formula	case	functional	remark	+2/+1 trap level above the valence band edge of amorphous In2O3 [eV]	+1/0 trap level above the valence band edge of amorphous In2O3 [eV]
vacant O site with NH introduced, near the interface of amorphous HfO2 on amorphous In2O3	6.5 Å into the a-In2O3 from interface 1	HSE06	one site in one model; a metastable level; the glass itself may hold the carrier; the passivant doesn't stay bonded at the defect; this method missed its lab check	1.57	1.33